Simulation summary

Q: What does GGA-PBE give for Al$_{3}$InP$_{4}$ in #215?
A: The static ε$_{r}$ is 11.2.

Q: What does GGA-PBEsol give for SZn in #180?
A: The static ε$_{r}$ is 15.4.
In the lab, SZn (phase not stated) shows a static permittivity of 8.3 (300 K).